First-principles data

LC-ωPBE-D3(BJ)/SMD//B3LYP-D4 gives the oxidation of the In–P bond in InP (modeled as the cluster In(OH)$_{2}$(H$_{2}$O)-PH$_{2}$) by H$_{2}$O$_{2}$ together with H$_{3}$O⁺ in water (3 further explicit waters, etchant at 1 mol/L, its parts already together, multistep oxidation) (remark: this method missed its lab check; the change with temperature is unreliable; the metal has fewer neighbors than in many solids, so may react far more easily than its film; the metal may hold too few waters; ωB97M-V's barriers on metals are below measured ones) a log10 of the Eyring rate constant per bond (s⁻¹) at 80 °C and 1 M preassociated etchant of -5.6. TASK on r2SCAN geometries predicts that F-43m AlP containing 7.6×10²⁰ cm⁻³ of Mg_Al defects (3.12% of Al sites) (periodic array of neutral dopants, at the undoped r2SCAN lattice, no spin-orbit coupling) (remark: the same calculation in HSE06 missed its lab check) has an optical effective mass m*$_{opt}$ (undoped host, rigid bands, same hole concentration) of 0.631 m₀ and an unscreened plasma energy E$_{p}$ for an equal density of holes in the frozen band structure of the undoped crystal of 1.29 eV. r2SCAN with semicore states gives an O atom (bonded to 4 In at 2.10 to 2.40 Å) in amorphous mixed oxide of indium, gallium and zinc in the atomic proportions 3:1:1 (defect-free, quenched sample 6) (remark: such values missed their lab check; a learned potential made the glass) a C_Q (e²qQ/h) of ¹⁷O of 1.95 MHz. r2SCAN predicts that an O atom (bonded to 2 In, 1 Ga and 1 Zn; 3.96 Å from the defect) at interstitial H (charge -1; as H on metal; nearest metals In at 1.8 Å, In at 1.9 Å, In at 2.8 Å, Ga at 3.1 Å and In at 3.5 Å) in amorphous mixed oxide of indium, gallium and zinc in the atomic proportions 5:1:6 (remark: not checked against measurements; a learned potential made the glass; usually not the lowest form at this charge; includes a lasting rearrangement of the glass; without the cell's charged background, about 0.2 eV higher per unit of positive charge; with the core hole its sign may differ) has an initial-state O 1s core-level binding energy shift relative to the O average in the defect-free film of 0.36 eV and a change in the atom's initial-state O 1s binding energy on introducing the defect of -0.03 eV.